Formula, Symmetry, Method, Result
Zr3CuAu2Al3, P-62m, r²SCAN, number of electrons in occupied 3p states per Al atom 2.6; Al 3p-band center vs. E_F (occupied states) -3.37 eV
AgCuIn2S4, I-4, r²SCAN, shear elastic modulus 20.3 GPa; Young's modulus 55.2 GPa; Poisson ratio (ν) 0.36; density 4.81 g/cm³; bulk modulus B 66.4 GPa; universal elastic anisotropy (A_U) 1.0
MnCrGeO6, P42nm, r2SCAN+U, maximum sphere-projected spin moment 2.59 Bohr magnetons; stabilization energy of the best altermagnetic state over the best competing magnetic state -24 meV per magnetic atom
FeGeS, P21/c, r²SCAN, mean Bader atomic volume of iron 10.4 Å³; mean Bader atomic volume of germanium 14.7 Å³; mean Bader atomic volume of sulfur 16.8 Å³